diamond cubic Si (space group Fd-3m), interstitial Au, net spin 1 μB at charge 0 and 0 μB at charge -1, in a metastable form at charge 0 by DFT-HSE06 (remark: one charge is never the lowest (negative U); one vibration describes it poorly; from an extrapolated curve; such values missed their lab check) → Huang-Rhys parameter for charge state -1, from the relaxed geometry of charge state 0 67
amorphous SiO2 with a surface OH concentration of 4.1 × 10¹⁴ cm⁻², etch step (*O)2SiF2 + HF(g) → (*O)SiF3 + *OH (HF breaking the Si-O back bond; once the site has reacted with 1 HF), bonded neighbors of one Si in the initial state: F (1.57 Å), F (1.57 Å), O (1.61 Å), O (1.61 Å), lateral cell area 1.45 nm² by r2SCAN+rVV10 (remark: one patch of a glass that a learned potential made; one site of one small amorphous model; the surface is metastable, as it has a lower form) → equilibrium length of the newly formed Si-F bond in the optimized product structure 1.57 Å, equilibrium length of the newly formed O-H bond in the optimized product structure 0.96 Å
4H-SiC(11-20) with all other sites capped by H, reaction H2O(g) → OH* + H* (dissociative adsorption; OH goes to the Si atom and H to the C atom) at two bonded surface atoms (bare Si and bare C), 1.07 nm² supercell by rev-vdW-DF2//r2SCAN+rVV10 (remark: r2SCAN+rVV10 missed its lab check on barriers) → activation energy with respect to the adsorbed reactant 0.09 eV, ΔETS with reactants at infinite separation as reference -0.80 eV, reverse activation energy 2.93 eV
gas-phase reaction AsH2(NMe2) → AsH2 + NMe2 by a collision-limit estimate on r2SCAN-D4//PBE0-D3(BJ) (remark: not checked against measurements) → upper-bound log10 k(p→∞) at 200 °C, with k in s⁻¹ -3.4, upper-bound log10 k(p→∞) at 300 °C, with k in s⁻¹ 0.4, upper-bound log10 k(p→∞) at 400 °C, with k in s⁻¹ 3.1